Computed values

r²SCAN predicts that SnGe8C7 (space group P3m1, #156) has a density of states within about 0.4 eV of the Fermi energy of 0.192 states/eV per atom. BLYP gives TaNiPt (space group C2/m, #12) (at p = 4.5 GPa) (remark: doubtful: the average over energy may be far from the value at the Fermi level itself, and can even change the other way) a density of states within about 0.4 eV of the Fermi energy of 0.497 states/eV per atom. r²SCAN predicts that La6P2SbAs3 (space group Cm, #8) has a density of states within about 0.4 eV of the Fermi energy of 0.118 states/eV per atom. LDA predicts that ReNb2WSe8 (space group P-6m2, #187) has a density of states within about 0.4 eV of the Fermi energy of 0.551 states/eV per atom. GGA-PBEsol gives V9Nb4 (space group R-3m, #166) a density of states within about 0.4 eV of the Fermi energy of 1.172 states/eV per atom. GGA-PBEsol predicts that Sr3MnN3 (space group P63/m, #176) ((0001)-plane biaxial strain: +1%) has a density of states within about 0.4 eV of the Fermi energy of 0.460 states/eV per atom, a highest spin magnetic moment among all atomic sites of 0.984 Bohr magnetons, a strain energy of 1.020 meV per atom and an average in-plane stress (tensile positive) of 0.882 GPa. r²SCAN gives In2Al2SeS3 (space group C2/m, #12) (C2/m configuration, 40% heteroatomic pairs) a density of states within about 0.4 eV of the Fermi energy of 0.065 states/eV per atom and an energy difference ΔE with respect to the Cm arrangement having 40% dissimilar-atom pairs of 0.022 meV per atom. HISS predicts that HfZr2Ni4Ge4 (space group Immm, #71) has a density of states within about 0.4 eV of the Fermi energy of 0.275 states/eV per atom.